DFT results

Ga2AlBAs4 (Pm), +0.75% uniaxial deformation along [100]; DFT (PBE); distance from Al to its farthest first-shell neighbor: 2.474 Å; average lateral strain: -0.222 %
ordered In0.5Al0.5N (Cm), -0.75% uniaxial deformation along [010]; DFT (PBEsol); distance from Al to its farthest first-shell neighbor: 1.960 Å; average lateral strain: 0.207 %
InAl3P2As2 (Pmm2); DFT (PBEsol); distance from Al to its farthest first-shell neighbor: 2.457 Å
Sc5InAlN7 (Cm), -2.4% biaxial strain in the (001) plane; r2SCAN meta-GGA; distance from Al to its farthest first-shell neighbor: 2.142 Å; (001) out-of-plane strain: 1.237 %
Sc2AlN3 (C2/c), (100) plane strained biaxially by +1%; DFT (PBEsol); distance from Al to its farthest first-shell neighbor: 2.227 Å; (100) out-of-plane strain: -0.439 %
AlB2N3 (Cm), at 4 GPa; rev-vdW-DF2; distance from Al to its farthest first-shell neighbor: 1.972 Å; volume strain εV: -4.863 %
Ga5AlN6 (Cm), (001) plane strained biaxially by +1.6%; DFT (PBEsol); distance from Al to its farthest first-shell neighbor: 1.920 Å; (001) out-of-plane strain: -1.214 %
Hf4AuCuAl6 (C2/m), (001) plane strained biaxially by -0.5%; DFT (PBEsol); distance from Al to its farthest first-shell neighbor: 3.070 Å; (001) out-of-plane strain: 0.295 %
In2AlP2Sb (Imm2); r2SCAN meta-GGA; distance from Al to its farthest first-shell neighbor: 2.634 Å
lanthanum aluminum oxide (LaAlO3) (Imma), at 3 GPa; DFT (PBEsol); distance from Al to its farthest first-shell neighbor: 1.889 Å; volume strain εV: -1.466 %
AuAl2Bi2 (C2/c), +1% uniaxial deformation along [001]; DFT (PBEsol); distance from Al to its farthest first-shell neighbor: 2.602 Å; average lateral strain: -0.328 %
ordered Ga0.8Al0.2As (Imm2), +2.25% uniaxial deformation along [010]; r2SCAN meta-GGA; distance from Al to its farthest first-shell neighbor: 2.474 Å
TaCoAl2 (Fmmm), +0.8% uniaxial deformation along [010]; DFT (PBEsol); distance from Al to its farthest first-shell neighbor: 2.754 Å; average lateral strain: -0.233 %
Sc3InAl2N6 (C2), -3% uniaxial deformation along [001]; r2SCAN meta-GGA; distance from Al to its farthest first-shell neighbor: 2.153 Å; average lateral strain: 0.667 %
Ga2AlP3 (C222); DFT (PBE); distance from Al to its farthest first-shell neighbor: 2.380 Å
Al4SnO8 (C2/m), +1.5% biaxial strain in the (001) plane; DFT (PBEsol); distance from Al to its farthest first-shell neighbor: 2.049 Å; (001) out-of-plane strain: -0.887 %
In2AlAsSb2 (F222), (001) plane strained biaxially by +1.5%; DFT (PBEsol); distance from Al to its farthest first-shell neighbor: 3.125 Å; (001) out-of-plane strain: -0.994 %
Ag2CuAl2 (Immm); DFT (PBE); distance from Al to its farthest first-shell neighbor: 2.982 Å
ordered In0.5Al0.5P0.5As0.5 (Pmm2), at 2 GPa; DFT (PBE); distance from Al to its farthest first-shell neighbor: 2.460 Å; volume strain εV: -2.897 %
Al3BN4 (Pm), at 2 GPa; DFT (PBE); distance from Al to its farthest first-shell neighbor: 1.953 Å; volume strain εV: -0.914 %
ordered Ga0.75Al0.25P (Pmm2), -3% uniaxial deformation along [001]; DFT (PBE); distance from Al to its farthest first-shell neighbor: 2.372 Å; average lateral strain: 0.952 %
GaAlNP (Pmm2), -1.5% uniaxial deformation along [100]; DFT (PBEsol); distance from Al to its farthest first-shell neighbor: 1.948 Å; average lateral strain: 0.459 %
Ga3AlN3P (Cm), -3% uniaxial strain along [001]; DFT (PBEsol); distance from Al to its farthest first-shell neighbor: 1.936 Å; average lateral strain: 0.704 %
ScAlO3 (Cm), -1.5% biaxial strain in the (100) plane; DFT (PBEsol); distance from Al to its farthest first-shell neighbor: 2.112 Å; (100) out-of-plane strain: 1.556 %